Calculated properties

With r²SCAN-D4//ωB97X-D3(BJ), we obtain for the gas-phase protolysis Rh(EtCp)(chd) + HCOOH → Rh(HCOO)(chd) + EtCpH (EtCpH: 1-ethylcyclopentadiene, chd: 1,3-cyclohexadiene) (remark: the same calculation in ωB97M-V missed its lab check on activation energies; the saddle lies below the separated products) an activation enthalpy at 298 K (from separated reactants, singlet path) of 84.6 kJ/mol.
Calculations on the gas-phase protolysis SiH2Cl2 + CH3C(O)OH → SiHCl2OC(CH3)(O) + H2 with CCSD(T)//ωB97X-D3(BJ) (remark: the same calculation in ωB97M-V missed its lab check on activation energies) yield an activation enthalpy at 298 K (from separated reactants, singlet path) of 81.4 kJ/mol.